Calculated properties

- ordered Sn0.5Si0.5C (space group P63mc), -2.4% biaxial strain in the (0001) plane, other dimensions held: DFT-PBE strain-induced change in total energy 20.91 meV per atom, average in-plane stress (tensile positive) -10.91 GPa
- CdCaAsI (space group Pmm2), +3% uniaxial strain along [001]: DFT-PBEsol strain-induced change in total energy 1.105 meV per atom, uniaxial stress σ (positive in tension) 0.360 GPa
- ordered Hf0.25Ti0.75Si (space group Pmmm), +4.5% biaxial strain in the (010) plane: SevenNet-l3i5 (machine-learned potential) strain-induced change in total energy 13.85 meV per atom, average in-plane stress (tensile positive) 2.137 GPa
- NbYO4 (space group I-4m2), +1% uniaxial strain along [110]: MACE-MPA-0 (machine-learned potential) strain-induced change in total energy 0.427 meV per atom, uniaxial stress σ (positive in tension) 0.907 GPa
- wurtzite BeO (space group P63mc), +2.4% biaxial strain in the (0001) plane: DFT-PBE strain-induced change in total energy 11.77 meV per atom, average in-plane stress (tensile positive) 11.04 GPa
- Pd5Hg (space group P3m1), +1% biaxial strain in the (11-20) plane: DFT-PBE strain-induced change in total energy 1.658 meV per atom, average in-plane stress (tensile positive) 1.654 GPa
- NaLiO (space group P4/nmm), -0.8% biaxial strain in the (001) plane: MACE-MPA-0+D3(BJ) (machine-learned potential) strain-induced change in total energy 0.508 meV per atom, average in-plane stress (tensile positive) -1.069 GPa
- C2Si (space group P3m1), -3.6% biaxial strain in the (0001) plane: CHGNet 0.3.0 (machine-learned potential) strain-induced change in total energy 34.18 meV per atom, average in-plane stress (tensile positive) -19.11 GPa
- BaCl2 (space group P-62m), -3% uniaxial strain along [0001]: CHGNet 0.3.0 (machine-learned potential) strain-induced change in total energy 1.891 meV per atom, uniaxial stress σ (positive in tension) -0.677 GPa
- wurtzite CdSe, -1.2% biaxial strain in the (0001) plane: PET-OMAD-S (machine-learned potential) strain-induced change in total energy 2.046 meV per atom, average in-plane stress (tensile positive) -0.976 GPa
- Sn4PbSe5 (space group I4/mmm), +1.6% biaxial strain in the (001) plane: optB88-vdW strain-induced change in total energy 5.715 meV per atom, average in-plane stress (tensile positive) 1.899 GPa
- ordered In0.75Al0.25N (space group Pm), +3% biaxial strain in the (001) plane: DFT-PBEsol strain-induced change in total energy 19.32 meV per atom, average in-plane stress (tensile positive) 7.306 GPa